optB88-vdW predicts that Ta<sub>8</sub>Ni(110) (I4/mmm) (6.7 Å thick layer) (remark: doubtful: it includes the strain energy of another functional's geometry) has a surface energy per unit area of 2.84 J/m2.
HISS predicts that Co<sub>2</sub>AgAl(11-20) (P-6m2) (6.7 Å thick layer) (remark: doubtful: it includes the strain energy of another functional's geometry) has a surface energy per unit area of 1.29 J/m2.
r²SCAN gives TaCo<sub>3</sub>(0001) (P6<sub>3</sub>/mmc) (8.2 Å thick layer) a surface energy per unit area of 2.38 J/m2.
SCAN+rVV10 predicts that Tl<sub>4</sub>InBr<sub>5</sub>(110) (I4/m) (14.6 Å thick layer) (remark: doubtful: it includes the strain energy of another functional's geometry) has a surface energy per unit area of 0.18 J/m2.
PBEsol gives Ga<sub>2</sub>Ge<sub>2</sub>O<sub>7</sub>(010) (P2<sub>1</sub>/c) (4.9 Å thick layer) a surface energy per unit area of 0.78 J/m2.
HSEsol gives Cs<sub>2</sub>CuAuCl<sub>2</sub>Br<sub>4</sub>(100) (I4/mmm) (14.9 Å thick layer) (remark: doubtful: it includes the strain energy of another functional's geometry) a surface energy per unit area of 0.12 J/m2.
PBEsol gives CdNiF<sub>4</sub>(010) (Cmmm) (10.4 Å thick layer) a surface energy per unit area of 0.47 J/m2.
PET-OMAD-S (machine-learned potential) gives YTlSeTe(11-20) (P-6m2) (8.4 Å thick layer) a surface energy per unit area of 0.50 J/m2.
LDA predicts that YNi<sub>2</sub>In(10-10) (P6<sub>3</sub>/mmc) (11.3 Å thick layer) (remark: doubtful: it includes the strain energy of another functional's geometry) has a surface energy per unit area of 1.83 J/m2.
PET-MAD-S 1.6 (machine-learned potential) gives Ba<sub>2</sub>PtCu(11-20) (R3m) (4.4 Å thick layer) a surface energy per unit area of 0.58 J/m2.
PBEsol+D3(BJ) gives the (11-20) surface of InAlPSb (P3m1) (10.6 Å film) (remark: doubtful: it includes the strain energy of another functional's geometry) a surface energy per unit area of 0.69 J/m2.
PBEsol predicts that the (010) surface of Na6MgSn2 (C2/m) (10.9 Å film) has a surface energy per unit area of 0.37 J/m2.
HSE06 gives Ca<sub>2</sub>CdSb<sub>2</sub>(010) (Pnma) (6.9 Å thick layer) (remark: doubtful: it includes the strain energy of another functional's geometry) a surface energy per unit area of 0.82 J/m2.
HSEsol predicts that CuSn<sub>2</sub>(100) (Pnma) (8.0 Å thick layer) (remark: doubtful: it includes the strain energy of another functional's geometry) has a surface energy per unit area of 0.72 J/m2.
PBEsol gives ordered Ta<sub>0.5</sub>Nb<sub>0.5</sub>NiAl<sub>2</sub>(010) (Cm) (5.6 Å thick layer) a surface energy per unit area of 2.07 J/m2.
rMS-RPBEl gives the (110) surface of CaMgAuIn (C2/m) (4.1 Å film) (remark: doubtful: it includes the strain energy of another functional's geometry) a surface energy per unit area of 0.81 J/m2.
LDA gives the (0001) surface of UPt3 (P63/mmc) (9.9 Å film) a surface energy per unit area of 1.62 J/m2.
PBEsol gives Ti<sub>4</sub>FePd<sub>3</sub>(110) (P4/mmm) (8.0 Å thick layer) a surface energy per unit area of 2.09 J/m2.
PET-OMat-S (machine-learned potential) gives the (001) surface of Co3Si (Cmcm) (3.6 Å film) a surface energy per unit area of 2.36 J/m2.
r²SCAN predicts that the (110) surface of TiSnS4 (Imma) (7.5 Å film) has a surface energy per unit area of 0.37 J/m2.
r2SCAN+SOC predicts that SrSn<sub>2</sub>Te<sub>3</sub>(010) (C2/m) (6.8 Å thick layer) has a surface energy per unit area of 0.57 J/m2.
HSE06 gives ordered NaCl<sub>0.8</sub>Br<sub>0.2</sub>(010) (C2/m) (6.0 Å thick layer) a surface energy per unit area of 0.34 J/m2.
HSE06 predicts that the (11-20) surface of TaWN2 (P3m1) (6.0 Å film) (remark: doubtful: it includes the strain energy of another functional's geometry) has a surface energy per unit area of 1.09 J/m2.
BEEF-vdW gives CaO<sub>3</sub>(100) (Aea2) (11.3 Å thick layer) (remark: doubtful: it includes the strain energy of another functional's geometry) a surface energy per unit area of 0.57 J/m2.